DFT results

Compound & Symmetry & System & Theory & Remark & Equilibrium E_a for Hf-vacancy-assisted diffusion from the ground-state site, Hf-rich [eV] & Equilibrium activation energy for diffusion by the Hf vacancy mechanism, relative to its most stable site (C-rich limit) [eV] \\
\hline
hafnium(IV) carbide & Fm-3m, no. 225 & Pd impurity, chemical potentials bounded by the elemental phases or spontaneous vacancy formation, competing compounds not considered & DFT-r2SCAN & this method missed its lab check; this route is in doubt & 14.09 & 10.51 \\